Computed values

formula, symmetry, functional, remark, highest Γ-point phonon frequency [1/cm]
Ba₂H₃NSe₆, P6̄2m, DFT (r2SCAN), without LO-TO splitting, 2345